DFT results

According to r2SCAN+D3(BJ), the neutral As self-interstitial in silver(I) arsenate [P-1, triclinic] (32-atom cell, from the pure elements) has a formation enthalpy of 1.92 eV.
At the DFT-LDA level, neutral antisite S on the Ag sublattice in Ag<sub>2</sub>Ti<sub>2</sub>HfS<sub>6</sub> [P-31m, trigonal] (33-atom cell, from the pure elements) (remark: doubtful: it includes the strain energy of another functional's geometry) shows a formation enthalpy of 0.44 eV.